formula & space group & system & method & remark & result \\
\hline
Ni6InSb & P-6m2 & - & DFT-HSE06 & - & density of states N(E) averaged over approximately E_F ± 0.4 eV 0.443 states/eV per atom \\
MoNbS3Se & P1 & - & GFN1-xTB (tight binding) & - & density of states N(E) averaged over approximately E_F ± 0.4 eV 0.636 states/eV per atom \\
B2 VRu & Pm-3m & Co substituting for V, 1 in 16 & DFT-PBEsol & - & density of states N(E) averaged over approximately E_F ± 0.4 eV 1.314 states/eV per atom; spin polarisation in the vicinity of the Fermi level -7.74 %; cell spin magnetic moment 0.296 μ_B; largest on-site spin moment 1.145 μ_B \\
Fe3V2Si & P6_3/mmc & - & DFT-r2SCAN & - & density of states N(E) averaged over approximately E_F ± 0.4 eV 0.731 states/eV per atom; spin polarisation in the vicinity of the Fermi level 37.41 %; largest on-site spin moment 2.040 μ_B \\
MoW2N3 & P1 & neutral molybdenum vacancy, 36-atom cell & DFT-HSE06 & - & density of states N(E) averaged over approximately E_F ± 0.4 eV 0.378 states/eV per atom \\
ZnAu2Mg4 & R-3m & neutral gold-on-magnesium antisite defect (11-fold site), 28-atom cell & optB86b-vdW & - & density of states N(E) averaged over approximately E_F ± 0.4 eV 0.317 states/eV per atom \\
ZnRuTi2 & P4/mmm & - & WC & - & density of states N(E) averaged over approximately E_F ± 0.4 eV 0.578 states/eV per atom \\
CuAu3 & Pm-3m & - & mBEEF & - & density of states N(E) averaged over approximately E_F ± 0.4 eV 0.256 states/eV per atom \\
NbMoNi2Al4 & P-4m2 & - & HSE12s & - & density of states N(E) averaged over approximately E_F ± 0.4 eV 0.640 states/eV per atom \\
Mo2TiSe6 & P3m1 & neutral selenium vacancy (site 3 of 6), 36-atom cell & DFT (LDA) & - & density of states N(E) averaged over approximately E_F ± 0.4 eV 0.295 states/eV per atom \\
Ni4PdCo3 & Pmm2 & gold replacing cobalt (next to 6 Co, 2 Ni and 4 Pd), 1 in 12 & v2-sregTM & - & density of states N(E) averaged over approximately E_F ± 0.4 eV 1.047 states/eV per atom; spin polarisation in the vicinity of the Fermi level -69.27 %; cell spin magnetic moment 31.67 μ_B; largest on-site spin moment 1.877 μ_B \\
Ca3YPt4 & I4/mmm & neutral Pt vacancy, 32-atom cell & r²SCAN+SOC & doubtful & density of states N(E) averaged over approximately E_F ± 0.4 eV 0.336 states/eV per atom \\
RhPd3Y2Ge4 & C222 & gold replacing palladium (4-fold site), 1 in 9 & DFT-r2SCAN & - & density of states N(E) averaged over approximately E_F ± 0.4 eV 0.486 states/eV per atom \\
SnGe & R3m & antimony replacing tin (site 1 of 4), 1 in 16 & DFT (LDA) & - & density of states N(E) averaged over approximately E_F ± 0.4 eV 0.160 states/eV per atom \\
A15 triniobium germanide & - & nickel replacing germanium, 1 in 8 & DFT-HSE06 & - & density of states N(E) averaged over approximately E_F ± 0.4 eV 0.838 states/eV per atom \\
InCu2Ce & Fm-3m & neutral copper-on-cerium antisite defect, 32-atom cell & DFT-PBEsol & - & density of states N(E) averaged over approximately E_F ± 0.4 eV 1.877 states/eV per atom; spin polarisation in the vicinity of the Fermi level 33.63 %; largest on-site spin moment 0.382 μ_B \\
CuCo2Sn2 & Pmma & - & DFT-HSE06 & - & density of states N(E) averaged over approximately E_F ± 0.4 eV 0.195 states/eV per atom; spin polarisation in the vicinity of the Fermi level 21.09 %; largest on-site spin moment 1.635 μ_B \\
shandite Sn2Co3Se2 & - & neutral cobalt vacancy, 28-atom cell & DFT-r2SCAN & - & density of states N(E) averaged over approximately E_F ± 0.4 eV 0.398 states/eV per atom; spin polarisation in the vicinity of the Fermi level -17.72 %; largest on-site spin moment 1.532 μ_B \\
Sn3AlLa4 & Pmm2 & cadmium replacing aluminum, 1 in 4 & DFT-PBEsol & - & density of states N(E) averaged over approximately E_F ± 0.4 eV 0.911 states/eV per atom \\
Y3VPd12 & P4/mmm & neutral Y-on-Pd antisite (site 2 of 5), 32-atom cell & DFT-r2SCAN & - & density of states N(E) averaged over approximately E_F ± 0.4 eV 0.417 states/eV per atom; spin polarisation in the vicinity of the Fermi level 27.60 %; cell spin magnetic moment 4.354 μ_B; largest on-site spin moment 2.167 μ_B \\
anti-rutile dititanium nitride & - & cerium replacing titanium, 25% Ce & DFT (LDA) & - & density of states N(E) averaged over approximately E_F ± 0.4 eV 1.262 states/eV per atom \\
Cu2Al3 & P-3m1 & Hf substituting for Cu, 1 in 12 & v2-sregTM & - & density of states N(E) averaged over approximately E_F ± 0.4 eV 0.294 states/eV per atom \\
Al4RuNbTi2 & Pmmm & tungsten replacing niobium, 1 in 4 & r²SCAN+SOC & - & density of states N(E) averaged over approximately E_F ± 0.4 eV 0.604 states/eV per atom \\
V2Mo & Fd-3m & neutral Mo vacancy, 24-atom cell & rSCAN & - & density of states N(E) averaged over approximately E_F ± 0.4 eV 1.020 states/eV per atom \\
IrFeTiHf & F-43m & - & SCAN+rVV10 & - & density of states N(E) averaged over approximately E_F ± 0.4 eV 0.461 states/eV per atom; spin polarisation in the vicinity of the Fermi level 40.25 %; largest on-site spin moment 1.740 μ_B \\
inverse spinel nickel cobalt oxide & Imma & neutral cobalt-on-nickel antisite defect, 28-atom cell & DFT-r2SCAN & - & density of states N(E) averaged over approximately E_F ± 0.4 eV 0.386 states/eV per atom; spin polarisation in the vicinity of the Fermi level 15.72 %; cell spin magnetic moment 15.02 μ_B; largest on-site spin moment 2.412 μ_B \\
CrSb3S8 & R-3m & - & revTPSS & - & density of states N(E) averaged over approximately E_F ± 0.4 eV 0.293 states/eV per atom; spin polarisation in the vicinity of the Fermi level -7.76 %; largest on-site spin moment 2.434 μ_B \\
Sn4ZnPd3La2 & C222 & - & SG4 & - & density of states N(E) averaged over approximately E_F ± 0.4 eV 0.435 states/eV per atom \\
CuAg4 & C2/m & neutral nitrogen interstitial, 30-atom cell & optB88-vdW & - & density of states N(E) averaged over approximately E_F ± 0.4 eV 0.271 states/eV per atom \\
InAu2Sb & P4/mmm & Ge substituting for Sb, 1 in 8 & r²SCAN+SOC & - & density of states N(E) averaged over approximately E_F ± 0.4 eV 0.403 states/eV per atom \\
Zn2Ca & P6_3/mmc & aluminum replacing zinc (6-fold site), 1 in 24 & GAM & - & density of states N(E) averaged over approximately E_F ± 0.4 eV 0.495 states/eV per atom \\
Fe2Co4Ni3Pd & P1 & - & DFT-PBEsol & - & density of states N(E) averaged over approximately E_F ± 0.4 eV 1.104 states/eV per atom; spin polarisation in the vicinity of the Fermi level -55.15 %; largest on-site spin moment 2.564 μ_B; mixing energy relative to FeCo2Ni2 and FeCo2Pd2 in the C2/m structure 12.47 meV atom⁻¹ \\